formula & symmetry & system & method & remark & result \\
\hline
OH-terminated amorphous Al$_2$O$_3$ (7.2 OH nm⁻²) & - & reaction [C5H7O2]* + MoO2Cl2 → Cl* + [C5H7O2]MoO2Cl* at a full inhibitor layer of acetylacetone (enol) (bound by Hacac + OH* → C5H7O2* + H2O; 3.6 per nm²), less one molecule per cell,, in-plane cell area 1.11 nm², pressure of the gas 10 Pa & transition-state theory on rev-vdW-DF2//r2SCAN+rVV10 & not checked against measurements; a surface atom is drawn up, over an unknown barrier; from a constrained structure, not a true saddle; one patch of a glass that a learned potential made; the slab has a lower form; the top may be a constrained point on the way into the layer; with estimated vibrations & log10 of the rate constant of the reaction from the adsorbed state in s⁻¹ (400 °C) 7.3 \\
ZrSiO4 & I41/amd & Ir on Zr's site & r2SCAN with HSE06 band edges & spin-orbit coupling matters here, and is left out; less sure for a partly filled d or f shell; the host's gap may be too narrow & transition level above valence band (+2/+1) 0.82 eV; transition level below conduction band (+2/+1) 5.63 eV; transition level above valence band (+1/0) 1.93 eV; transition level below conduction band (+1/0) 4.52 eV; transition level above valence band (0/-1) 2.71 eV; transition level below conduction band (0/-1) 3.74 eV \\
neutral H atom interacting with a neutral He atom in vacuum & - & H → He (at rest), vs. E$_{lab}$, classical scattering on the repulsive part of V(r), lowest state found & scalar-relativistic r2SCAN & not checked against measurements & nuclear stopping cross section (at 125 eV) 4.80 eV Å²; nuclear stopping cross section (at 376 eV) 3.97 eV Å² \\
vacant N site near the boundary between Al$_2$O$_3$ and GaN(0001) & - & 6.2 Å into the GaN from interface 2, the N face, (000-1), of GaN against Al2O3, total charge +2, reaction: H in the N vacancy → the vacancy + H on a nearby anion & r²SCAN & one path at one site in one model; not checked against measurements & forward barrier 2.23 eV \\